When Ga3Zr5 (space group #193) is calculated with r2SCAN, the share of the equilibrium shape on {0001} is 1.7 %.